Formula, Space group, Functional, Result
TiFeNiIr, Pmmm, DFT-r2SCAN, abs(m_spin) on Ti (SOC) 0.43 μ_B; abs(m_spin) on Fe (SOC) 2.76 μ_B; abs(m_spin) on Ni (SOC) 0.34 μ_B; abs(m_spin) on Ir (SOC) 0.25 μ_B; total spin mag. moment incl. SO coupling 2.65 μB per formula unit
USrTl2F8, "Pmmm, No. 47", r2SCAN+U, abs(m_spin) on U (SOC) 1.60 μ_B
IrNi2Fe3, "Cmmm, No. 65", DFT-r2SCAN, abs(m_spin) on Fe (SOC) 2.97 μ_B
BiCeCl6, "C2/m, No. 12", r2SCAN+rVV10, abs(m_spin) on Ce (SOC) 0.98 μ_B; total spin mag. moment incl. SO coupling 0.99 μB per formula unit
Sn2CoO5, "Cmcm, No. 63", r2SCAN+U, abs(m_spin) on Co (SOC) 2.55 μ_B
Pu2Cs3Br9, "P-3m1, No. 164", r2SCAN+rVV10, abs(m_spin) on Pu (SOC) 4.57 μ_B
MnLaSbO6, "P312, No. 149", r2SCAN+U, abs(m_spin) on Mn (SOC) 2.63 μ_B
Ni2Co2Te5, P-1, DFT-r2SCAN, abs(m_spin) on Co (SOC) 1.25 μ_B